wurtzite GaN in P63mc, Sc on Ga's site next to a vacancy of Ga, charge 0, spin 3/2, about Cs symmetry, nucleus: Ga with 4 N at 1.93 to 1.94 Å, 1.94 Å from the atom with the most spin, mean of 2 alike / r2SCAN on HSE06 geometries (remark: the isotropic part lacks core polarization; in a test radical the isotropic part was over 25% off the all-electron value) / Fermi contact term for ⁶⁹Ga -33.2 MHz / Ga-69 dipolar hyperfine constant A$_{dip}$ (A∥ = A$_{iso}$ + 2A_dip) 1.16 MHz
beta-gallium oxide in #12, $\mathrm{S_{O}}$ defect, charge +1, spin 1/2, on the O site with 3 Ga at a mean 1.91 Å, about C1 symmetry, nucleus: Ga with 6 O at 1.92 to 2.06 Å, 3.25 Å from the atom with the most spin / r2SCAN on HSE06 geometries (remark: this charge is never the stable one; the isotropic part lacks core polarization; in a test radical the isotropic part was over 25% off the all-electron value) / Fermi contact term for ⁶⁹Ga -25.6 MHz / Ga-69 dipolar hyperfine constant A$_{dip}$ (A∥ = A$_{iso}$ + 2A_dip) -0.45 MHz